DFT results

Calculations on a Na_Hf center in m-hafnia (total spin moment of 1 μB in the -2 charge state and 0 μB in the -3 charge state) with HISS (remark: one charge is never the lowest (negative U); such values missed their lab check) yield a 0 K emission peak width (FWHM) for capture of a CBM electron by the -2 charge state of 0.63 eV.